DFT-LDA gives MgCdPbO4 in Imma a ΔE<sub>mix</sub> vs. Fd-3m Cd<sub>2</sub>PbO<sub>4</sub> and Fd-3m Mg<sub>2</sub>PbO<sub>4</sub> of 31.77 meV/atom.